Calculated properties

At the r²SCAN+rVV10 level, K4Ge(P2S6)2 (C2/c) shows a hole mass (at 2° from [10−1]) of 1.9 m_e, a hole mass (at 27° from the normal to the bc plane) of 4.3 m_e and a hole mass (along b) of 7.3 m_e. At the r²SCAN+rVV10 level, Au1 K3 Se13 (P2/c) shows a hole mass (at 7° from c) of 1.3 m_e, a hole mass (along b) of 3.0 m_e and a hole mass (at 7° from the normal to the bc plane) of 3.9 m_e. At the r²SCAN+rVV10 level, C₁₄H₁₃BrN₂PdS (P1̄) shows a hole mass (at 12° from [1−10]) of 3.1 m_e, a hole mass (at 4° from [11−1]) of 14 m_e and a hole mass (at 9° from [111]) of 19 m_e. At the r²SCAN+rVV10 level, LaYCl6 (R-3) shows a hole mass (in the ab plane) of 5.4 m_e and a hole mass (along c) of 4.7 m_e. At the r²SCAN+rVV10 level, In3AsTeSe2 (Cm) shows a hole mass (along b) of 0.30 m_e, a hole mass (at 22° from [101]) of 1.8 m_e and a hole mass (at 12° from [10−1]) of 11 m_e. According to r2SCAN meta-GGA, Al1 Na3 O8 P2 (C2/m) has a hole mass (at 18° from [101]) of 1.3 m_e, a hole mass (along b) of 1.5 m_e and a hole mass (at 8° from [10−1]) of 11 m_e. At the r2SCAN meta-GGA level, F6 Na1 Tl1 Zn2 (P4/mmm) shows a hole mass (in the ab plane) of 1.1 m_e. At the r²SCAN+rVV10 level, Cl7 Cs3 Ti1 (P4/mbm) shows a hole mass (in the ab plane) of 5.3 m_e and a hole mass (along c) of 3.1 m_e. According to r2SCAN meta-GGA, LaSbO2Se (Cmcm) has a hole mass (along a) of 0.55 m_e, a hole mass (along c) of 2.1 m_e and a hole mass (along b) of 3.2 m_e. At the r²SCAN+U level, Nd2NiMnO6 (P21/c) shows a hole mass (along b) of 1.0 m_e, a hole mass (along a) of 1.0 m_e and a hole mass (normal to the ab plane) of 1.7 m_e. According to r2SCAN meta-GGA, Ag2 Cd3 O14 P4 (P1̄) has a hole mass (at 4° from [01−1]) of 2.0 m_e and a hole mass (at 8° from [011]) of 17 m_e. At the r²SCAN+U level, Co1 La3 O6 (Cmc2₁) shows a hole mass (along c) of 5.3 m_e, a hole mass (along b) of 8.8 m_e and a hole mass (along a) of 27 m_e.